Computed values

YAgSi(10-10) (#189), terminated by Ag over Si
functional: DFT (r2SCAN)
work function: 4.04 eV

Y2Se2S (Immm), (101) surface, ending in YSe over S
functional: r2SCAN+rVV10
average surface stress (fxx + fyy)/2 (positive in tension): 0.9 N/m

BaCu6Ge2S8 (#57), vanadium atom occupying a Cu lattice site, 8e site at (0.05, 0.0, 0.63), most favorable growth conditions for the defect
functional: r2SCAN with HSE06 band edges
remark: further charges may be stable
defect formation energy ΔHD,q (q = -4, EF = EV): 11.12 eV

PtSi3As2 (#1), N atom occupying an As lattice site (NAs), Wyckoff 1a (0.94, 0.56, 0.59), at the chemical potential limit that most favors the defect
functional: r2SCAN with HSE06 band edges
formation energy with the Fermi level at midgap: 1.80 eV

Cs2Ba3Cu2Sb2S10 (#12), S-site vacancy (VS), Wyckoff 8j, (x, y, z) = (0.06, 0.14, 0.74), defect E_f minimized over growth conditions
functional: r2SCAN+rVV10 with HSE06 band edges
remark: further charges may be stable; From another starting structure this defect rearranged the whole cell, so a lower form exists, its energies are upper limits, and its levels may be wrong
formation energy with the Fermi level at midgap: 0.22 eV

Al4C2.625Si0.375 (#166), randomly mixed alloy
functional: DFT (r2SCAN)
remark: The cell didn't keep the structure that is given, since its atoms lie 0.31 Å (rms) from their sites, so its values are those of a distorted form
volume: 12.5 A^3/atom

antimonselite (Sb2Se3), interstitial Se (Se_i)
functional: hybrid DFT (HSE06)
ε(0/2-) − Ev: 0.95 eV
Ec − ε(0/2-): 0.45 eV

Ba2LaSbO6 (#12), neutral Sb-site vacancy (VSb), Sb-rich
functional: DFT (r2SCAN)
E_f: 11.56 eV

AgCuGa2O4 (#187), F atom occupying an O lattice site (FO), Wyckoff position 2g (0, 0, 0.18)
functional: hybrid DFT (HSE06)
ε(+/0) − Ev: 1.58 eV
Ec − ε(+/0): 0.06 eV

monoclinic ZrO2 (P21/c), N on O's site next to a vacancy of O
functional: DFT (r2SCAN)
ε(4+/+) − Ev: 0.69 eV
ε(+/0) − Ev: 3.20 eV
ε(0/-) − Ev: 3.66 eV

La2SiO5(10-1) (#15), terminated by a half layer of O over O
functional: DFT (r2SCAN)
height of occupied surface states above the valence-band maximum (VBM): 0.46 eV
empty surface state depth below EC: 0.43 eV
average surface stress (fxx + fyy)/2 (positive in tension): 0.2 N/m

ordered LiTa0.75Nb0.25O3 (#146), neutral Li-site vacancy (VLi), 3a site (0, 0, 0.25), Li-rich conditions
functional: DFT (r2SCAN)
E_f: 5.52 eV

Nd10Au3As8O10(213) (#87), terminated by As over Au
functional: DFT (r2SCAN)
work function: 3.85 eV

Ni4PdAlP(100) (#123), terminated by a half layer of Ni2Al over Ni2PdP
functional: DFT (r2SCAN)
work function: 4.43 eV

Sr6IrPd (#12)
functional: r2SCAN+rVV10
interlayer spacing in the crystal: 6.36 Å
closest interlayer contact distance: 4.36 Å

AgCuInGaTe4(101) (#82), terminated by Cu over Te, from the bulk band edges
functional: r2SCAN+rVV10
conduction band minimum below the vacuum level: 4.38 eV

NaCl-type BaS, Na atom occupying a Ba lattice site (NaBa), at the defect's most favorable μ limit
functional: r2SCAN+rVV10 with HSE06 band edges
formation energy with the Fermi level at midgap: 0.25 eV

PbVO3Cl (#62)
functional: r2SCAN+rVV10
volume: 15.6 A^3/atom

shcherbinaite (V2O5), S atom occupying an O lattice site (S_O), 4e site (0.25, 0.1, 0.49)
functional: r2SCAN+rVV10 with HSE06 band edges
remark: further charges may be stable
ZPL (h⁺ capture at q = +2): 2.00 eV
lattice relaxation energy for hole capture by the +2 charge state: 0.90 eV
mean phonon energy Eph for capture of a hole by the +2 charge state: 68 meV
lower limit on the Huang–Rhys factor for hole capture by a center of charge +2: 13.2
crossing-point barrier for nonradiative multiphonon hole capture by the center in charge state +2: 0.34 eV
peak photon energy emitted if hole capture by the +2 charge state is radiative: 1.10 eV

TaNbInC(10-11) (#187), terminated by C over In and Nb and, on the other side, terminated by In over Ta
functional: DFT (r2SCAN)
surface energy γ̄ (mean of top and bottom surfaces): 2.08 J m-2
mean surface stress (fxx + fyy)/2 (tension positive): 1.4 N/m

SiSe2 (#14), B atom occupying a Si lattice site (BSi), 4e site at (0.16, 0.15, 0.28), most favorable growth conditions for the defect
functional: r2SCAN+rVV10 with HSE06 band edges
remark: further charges may be stable
formation energy with the Fermi level at midgap: 0.15 eV

V2S3(11-1) (#2), terminated by 3 S over 4 V
functional: DFT (r2SCAN)
γ_surf: 0.63 J m-2

Ba3Zr2TiO9(01-11) (#164), terminated by Ba3O3 over Zr2TiO6, from the bulk band edges
functional: DFT (r2SCAN)
ionization energy: 3.69 eV

TeO2 (P-1), (10-1) surface, ending in O over Te
functional: r2SCAN+rVV10
cleavage energy Ecl: 35.1 meV/Å²
average surface stress (fxx + fyy)/2 (positive in tension): 0.0 N/m